First-principles data

With r2SCAN meta-GGA, we obtain for PtNi3Pd8 (space group P1, triclinic) (under uniaxial strain of -0.8% in the [100] direction) a density of states within about 0.4 eV of the Fermi energy of 0.960 states/eV per atom, a spin polarization near EF of -44.29 %, a largest atomic spin magnetic moment of 1.202 μ_B, a strain energy per atom of 0.414 meV atom⁻¹ and a uniaxial stress (+ tensile, − compressive) of -1.158 GPa.